First-principles data

| compound | space group | case | theory | remark | result |
|---|---|---|---|---|---|
| AlSb | F-43m | interstitial Mo | HSE06 | a lower state may be missing; spin-orbit coupling matters here, and is left out; less sure for a partly filled d or f shell; this method missed its lab check | ε(0/+1) − Ev 0.53 eV; Ec − ε(0/+1) 1.23 eV |
| gallium arsenide (GaAs) | - | F_As center, ground-state structure at each charge state q | DD-r2SCAN | - | ε(0/+2) − Ev 0.48 eV; pressure dependence of the (+2/0) level above EV, d(ET − EV)/dP -66 meV/GPa; pressure coefficient of EC − ε(+2/0) 180 meV/GPa |
| interstitial N inside the layer in free-standing monolayer 2H-MoTe2 | - | - | HSE06 | the defect holds the carrier little better than the perfect sheet does; the same atoms are lower as another defect; a charge is only barely stable; such values missed their lab check | ε(-1/0) − Ev 1.55 eV; Ec − ε(-1/0) 0.02 eV; (0/-1) transition level referenced to vacuum -3.66 eV |
| aluminum nitride (AlN) | - | V_N center, μ_tot(q = -1) = 0 μB, μ_tot(q = -2) = 1 μB | DD-r2SCAN | the spin is unsure | ε(-2/-1) − Ev 5.77 eV; Ec − ε(-2/-1) 0.88 eV |
| N on O's site in amorphous InGaZnO4 of low density (5.53 g/cm³) | - | at an O site originally bonded to Ga at 1.81 Å, Ga at 1.90 Å, In at 2.14 Å | r2SCAN | a learned potential made the glass; not checked against measurements, and a related check on crystals missed; one site in one model | ε(-1/+1) − Ev 0.55 eV |
| H_ad on free-standing ML MoSi2N4 | - | - | r2SCAN+rVV10 + SOC | such values missed their lab check | ε(-1/+1) − Ev 1.01 eV; Ec − ε(-1/+1) 0.89 eV; (+1/-1) transition level referenced to vacuum -4.46 eV |
| cubic diamond (C) | - | F_C center | HSE06 | the host's gap may be too narrow | ε(0/+1) − Ev 1.18 eV; Ec − ε(0/+1) 4.11 eV; ε(-1/0) − Ev 3.50 eV; Ec − ε(-1/0) 1.80 eV |
| gallium nitride (GaN) | - | Sb_N center, ground-state structure at each charge state q | HSE06 | not checked against measurements | ε(0/+1) − Ev 1.01 eV; pressure dependence of the (+1/0) level above EV, d(ET − EV)/dP 4 meV/GPa; pressure coefficient of EC − ε(+1/0) 34 meV/GPa |
| tetragonal PbTiO3 | P4mm | Ge on Pb's site | HSE06 | the host's gap is unsure | ε(0/+2) − Ev 1.16 eV; Ec − ε(0/+2) 1.98 eV |
| α-quartz SiO2 | - | (H_i + F_i) complex, ground-state structure at each charge state q | r2SCAN | the pair may not be bound; not checked against measurements | ε(-2/0) − Ev 5.57 eV; pressure dependence of the (0/-2) level above EV, d(ET − EV)/dP -14 meV/GPa; pressure coefficient of EC − ε(0/-2) 107 meV/GPa |
| diamond cubic Si | Fd-3m | interstitial C next to interstitial O, net spin 1 μB at charge +1 and 0 μB at charge 0 | HISS | this method missed its lab check | ε(0/+1) − Ev 0.58 eV; Ec − ε(0/+1) 0.85 eV |
| substitutional N at the O site in a-InGaZnO with In:Ga:Zn = 1:1:4 | - | in place of an O atom that was bonded to four Zn atoms at 1.94, 1.99, 2.01 and 2.02 Å | HSE06 | a learned potential made the glass; not checked against measurements, and a related check on crystals missed; one site in one model; may include the glass's own relaxation; includes a lasting rearrangement of the glass | ε(-1/+1) − Ev 1.66 eV |